A (10-11)-oriented surface of TiCo6Si6 (P6/mmm) (7.3 Å film) was studied in GGA-PBEsol, where its average DOS within approximately ±0.2 eV of the Fermi level equals 0.782 states/eV per atom and its maximum site-projected spin moment equals 0.000 μB.
A (10-10)-oriented surface of Ru3Ir2Co (P-3m1) (9.2 Å film) was studied in GGA-PBEsol, where its average DOS within approximately ±0.2 eV of the Fermi level equals 1.347 states/eV per atom, its spin polarisation of the electronic states near the Fermi level equals -5.82 % and its maximum site-projected spin moment equals 1.369 μB.
Within vdW-DF-cx, a (110) film of RuPtP (about 8 Å thick, with Au for the outermost Pt) is found to have an average DOS within approximately ±0.2 eV of the Fermi level of 0.575 states/eV per atom.
Within r²SCAN, the (101) surface of θ-Al2Cu (I4/mcm) (5.6 Å film) is found to have an average DOS within approximately ±0.2 eV of the Fermi level of 0.378 states/eV per atom.
A (11-20)-oriented surface of PdAg (P-6m2) (7.0 Å film) was studied in BLYP, where its average DOS within approximately ±0.2 eV of the Fermi level equals 0.589 states/eV per atom.
Within r²SCAN, a (100) film of NiAl2 (about 13 Å thick ({111} on the underlying cubic axes)) (remark: doubtful) is found to have an average DOS within approximately ±0.2 eV of the Fermi level of 0.514 states/eV per atom.
Within HSE, YPt2Ge2 (P4/nmm) is found to have an average DOS within approximately ±0.2 eV of the Fermi level of 0.414 states/eV per atom.
Within vdW-DF-C09, a (110)-oriented surface of AgCu2 (I4/mmm) (7.7 Å film) is found to have an average DOS within approximately ±0.2 eV of the Fermi level of 0.315 states/eV per atom.
A (001)-oriented surface of Ru4Ni (Immm) (19.6 Å film) was studied in GGA-PBEsol, where its average DOS within approximately ±0.2 eV of the Fermi level equals 1.054 states/eV per atom.
A (010)-oriented surface of RhCoCuAl3 (Amm2) (4.1 Å film) was studied in DFT-LDA, where its average DOS within approximately ±0.2 eV of the Fermi level equals 0.615 states/eV per atom.
Within GGA-PBEsol, a (10-10)-oriented surface of Hf3IrAl3Si2 (P-62m) (22.7 Å film) is found to have an average DOS within approximately ±0.2 eV of the Fermi level of 0.604 states/eV per atom.
Within GGA-PBEsol, a (110) film of Hf2Au3 (about 7 Å thick, with Cu for the outermost Au) is found to have an average DOS within approximately ±0.2 eV of the Fermi level of 0.932 states/eV per atom, a spin polarisation of the electronic states near the Fermi level of 7.92 % and a maximum site-projected spin moment of 0.153 μB.
The (110) surface of CaMgLaAg (P4mm) (10.6 Å film) was studied in HISS+SOC, where its average DOS within approximately ±0.2 eV of the Fermi level equals 0.702 states/eV per atom.
Within r²SCAN, a (100)-oriented surface of ordered Ta0.75Nb0.25N (Imm2) (5.9 Å film) is found to have an average DOS within approximately ±0.2 eV of the Fermi level of 0.575 states/eV per atom.
Within SOGGA, a (110)-oriented surface of TiNb (P4/mmm) (7.2 Å film) is found to have an average DOS within approximately ±0.2 eV of the Fermi level of 1.722 states/eV per atom.
Within HSE, a (10-10) film of SrPt2CuSi2 (about 11 Å thick (on the ordered crystal's own axes), with Pd for the outermost Pt) (remark: doubtful) is found to have an average DOS within approximately ±0.2 eV of the Fermi level of 0.276 states/eV per atom.
A (110) film of YAlSi (about 7 Å thick (on the ordered crystal's own axes), with Ga for the outermost Al) was studied in HSE, where its average DOS within approximately ±0.2 eV of the Fermi level equals 0.334 states/eV per atom.
Within mBEEF, a (001)-oriented surface of Ag8In (I4/mmm) (8.3 Å film) is found to have an average DOS within approximately ±0.2 eV of the Fermi level of 0.344 states/eV per atom.
Within r²SCAN, a (11-20)-oriented surface of Hf4GeC2Bi (P-6m2) (8.3 Å film) is found to have an average DOS within approximately ±0.2 eV of the Fermi level of 0.436 states/eV per atom.
Within BEEF-vdW, AuSn2Sb (R3m) is found to have an average DOS within approximately ±0.2 eV of the Fermi level of 0.511 states/eV per atom and an avg. Fermi velocity v_F of 8.306 10⁵ m/s.
The (110) surface of CaMg4La5 (P4/mmm) (11.1 Å film) was studied in r²SCAN (remark: doubtful), where its average DOS within approximately ±0.2 eV of the Fermi level equals 1.163 states/eV per atom.
A (110) film of TaPt5 (about 14 Å thick ({311} on the underlying cubic axes), with Pd for the outermost Pt) was studied in HSE, where its average DOS within approximately ±0.2 eV of the Fermi level equals 0.420 states/eV per atom.
SrCa2Zn3 (P4/mmm) was studied in GGA-PBEsol, where its average DOS within approximately ±0.2 eV of the Fermi level equals 0.701 states/eV per atom.
Within HSEsol, the (11-20) surface of Nb2CuCS2 (P3m1) (8.3 Å film) is found to have an average DOS within approximately ±0.2 eV of the Fermi level of 0.234 states/eV per atom.
Within BEEF-vdW, a (001)-oriented surface of BaAu2VSe4 (I222) (8.3 Å film) is found to have an average DOS within approximately ±0.2 eV of the Fermi level of 0.357 states/eV per atom, a spin polarisation of the electronic states near the Fermi level of 100 % and a maximum site-projected spin moment of 1.122 μB.
A (110)-oriented surface of BaPt3As (Cmcm) (10.9 Å film) was studied in HSE12s, where its average DOS within approximately ±0.2 eV of the Fermi level equals 0.311 states/eV per atom.
Within vdW-DF-cx, SrNiAl2 (R3m) is found to have an average DOS within approximately ±0.2 eV of the Fermi level of 0.651 states/eV per atom and an avg. Fermi velocity v_F of 4.107 10⁵ m/s.
Within vdW-DF2, Ta4FeCo (I422) is found to have an average DOS within approximately ±0.2 eV of the Fermi level of 0.990 states/eV per atom.
Within r²SCAN, a (110)-oriented surface of TaAuAg (P4/nmm) (8.1 Å film) is found to have an average DOS within approximately ±0.2 eV of the Fermi level of 0.632 states/eV per atom.
A (110)-oriented surface of ScZr4Cu (P4/mmm) (8.9 Å film) was studied in vdW-DF-cx, where its average DOS within approximately ±0.2 eV of the Fermi level equals 1.421 states/eV per atom.
The (11-20) surface of RuPt2Au (R-3m) (6.9 Å film) was studied in r²SCAN, where its average DOS within approximately ±0.2 eV of the Fermi level equals 1.348 states/eV per atom.
Within r²SCAN, a (010)-oriented surface of Ca3PdCu (P2_1/m) (4.2 Å film) is found to have an average DOS within approximately ±0.2 eV of the Fermi level of 0.627 states/eV per atom.